Task: estimate the hybrid DFT (HSE06) result for O on S's site beside O on S's site in the same plane in free-standing monolayer 2H-MoS2 (remark: not checked against measurements).
Answer: neutral formation energy from O$_{2}$ gas and α-S -2.00 eV

Task: estimate the r²SCAN+rVV10 result for S on Se's site in free-standing monolayer 1T-PtSe2 (remark: a lower bound, as the guest's own compounds aren't counted; not checked against measurements).
Answer: formation energy E$_{f}$ of the neutral defect in the Pt-rich limit, relative to alpha-S -0.53 eV and formation energy E$_{f}$ of the neutral defect in the Se-rich limit, relative to alpha-S 0.00 eV

Task: estimate the r²SCAN+rVV10 result for Cl_S in free-standing monolayer 2H-WS$_{2}$ under 4% biaxial tensile strain (remark: depends on the cell's size; not checked against measurements).
Answer: neutral formation energy from Cl$_{2}$ gas and α-S 1.13 eV

Q: What does rev-vdW-DF2 give for gold atom replacing molybdenum in a free-standing 2H-MoSe$_{2}$ monolayer (remark: not checked against measurements)?
A: The formation energy of the neutral defect referenced to fcc Au and bcc Mo is 5.53 eV.

Q: What does rev-vdW-DF2 give for free-standing 1T-SnS$_{2}$ monolayer with Zn at the Sn site (remark: not checked against measurements)?
A: The formation energy when neutral (from hcp Zn and α-Sn) is 1.33 eV.

Task: estimate the rev-vdW-DF2 result for substitutional OH at the Se site in a freestanding GaSe monolayer (remark: a lower bound, as the guest's own compounds aren't counted; not checked against measurements).
Answer: E$_{f}$(q=0) under Ga-rich conditions with O and H from O$_{2}$ and H$_{2}$ gas, respectively -1.60 eV and E$_{f}$(q=0) under Se-rich conditions with O and H from O$_{2}$ and H$_{2}$ gas, respectively -0.54 eV

Q: What does r²SCAN+rVV10 give for substitutional W on the Se site of freestanding single-layer Janus WSSe (2H phase) (remark: not checked against measurements)?
A: The formation energy when neutral (from bcc W and solid Se) is 6.34 eV.

Task: estimate the rev-vdW-DF2 result for S-site C in free-standing GaS single layer (remark: a lower bound, as the guest's own compounds aren't counted; not checked against measurements).
Answer: ΔH$_{f}$ of the neutral defect, Ga-rich, C referenced to graphite 2.94 eV and ΔH$_{f}$ of the neutral defect, S-rich, C referenced to graphite 4.22 eV

Task: estimate the rev-vdW-DF2 result for the selenium adatom defect on an unsupported 2H-WSe$_{2}$ monolayer with 2% in-plane biaxial tensile strain (remark: not checked against measurements).
Answer: ΔH$_{f}$ (neutral, Δμ_Se = 0, bulk Se reference) 1.41 eV, E^f(q = 0) at the W-rich limit 2.13 eV and E^f(q = 0) at the Se-rich limit 1.41 eV

Q: What does r²SCAN+rVV10 give for As-for-B substitution in a suspended h-BN monolayer (remark: depends on the cell's size; a lower bound, as the guest's own compounds aren't counted; not checked against measurements)?
A: The neutral defect formation energy under B-rich conditions, with μ_As referenced to solid As is 4.05 eV and the neutral defect formation energy under N-rich conditions, with μ_As referenced to solid As is 1.36 eV.

Task: estimate the hybrid DFT (HSE06) result for 1T-HfSe$_{2}$ (monolayer, free-standing), defect: V_Hf (remark: depends on the cell's size; not checked against measurements).
Answer: formation energy in the 0 charge state from hcp Hf 6.58 eV, E^f(q = 0) at the Hf-rich limit 6.58 eV and E^f(q = 0) at the Se-rich limit 1.93 eV

Q: What does hybrid DFT (HSE06) give for free-standing 1T-HfS$_{2}$ monolayer with Mn at the Hf site (remark: a hybrid suits the metal reservoir poorly; a lower bound, as the guest's own compounds aren't counted; not checked against measurements)?
A: The formation energy E$_{f}$ of the neutral defect in the Hf-rich limit, relative to alpha-Mn is 3.81 eV and the formation energy E$_{f}$ of the neutral defect in the S-rich limit, relative to alpha-Mn is -1.50 eV.

Q: What does hybrid DFT (HSE06) give for Na on In's site in free-standing monolayer InSe (remark: the same atoms are lower as another defect; not checked against measurements)?
A: The formation energy when neutral (from bcc Na and solid In) is 0.91 eV.

Task: estimate the hybrid DFT (HSE06) result for a vacancy on the Ge site of free-standing puckered single-layer GeS (remark: not checked against measurements).
Answer: formation energy when neutral (from diamond-structure Ge) 0.99 eV, E^f(q = 0) at the Ge-rich limit 0.99 eV and E^f(q = 0) at the S-rich limit 0.54 eV

Q: What does rev-vdW-DF2 give for a vacancy of Mo in free-standing monolayer MoSSe (Janus 2H) (remark: not checked against measurements)?
A: The formation enthalpy of the neutral defect with respect to bcc Mo is 6.25 eV.

Q: What does r²SCAN+rVV10 give for interstitial vanadium inside the layer in free-standing monolayer 2H-MoTe2 (remark: not checked against measurements)?
A: The formation enthalpy of the neutral defect with respect to bcc V is 0.83 eV.

Q: What does hybrid DFT (HSE06) give for free-standing 1T-ZrSe$_{2}$ monolayer with Cr at the Zr site (remark: depends on the cell's size; a hybrid suits the metal reservoir poorly; not checked against measurements)?
A: The formation energy when neutral (from bcc Cr and hcp Zr) is 3.19 eV.

Q: What does r²SCAN+rVV10 give for the Au adatom on freestanding monolayer β-antimonene (remark: depends on the cell's size; not checked against measurements)?
A: The neutral defect formation energy referenced to fcc Au is 1.61 eV.

Task: estimate the r²SCAN+rVV10 result for P on Te's site in free-standing monolayer 2H-WTe2 (remark: not checked against measurements).
Answer: formation energy when neutral (from black P and solid Te) 0.46 eV

Q: What does hybrid DFT (HSE06) give for substitutional Sb on the Sn site in a freestanding puckered SnS monolayer (remark: a lower bound, as the guest's own compounds aren't counted; not checked against measurements)?
A: The neutral defect formation energy under Sn-rich conditions, with μ_Sb referenced to solid Sb is 1.42 eV and the neutral defect formation energy under S-rich conditions, with μ_Sb referenced to solid Sb is 0.60 eV.

Task: estimate the r²SCAN+rVV10 result for free-standing phosphorene monolayer with O at one P site (remark: not checked against measurements).
Answer: formation energy when neutral (from O2 gas and black P) -0.82 eV and formation energy when neutral (with P from the monolayer itself and the rest from the elements) -0.73 eV

Task: estimate the hybrid DFT (HSE06) result for free-standing 1T-ZrS$_{2}$ monolayer with Te at the S site (remark: not checked against measurements).
Answer: neutral formation energy referenced to solid Te and α-S 1.10 eV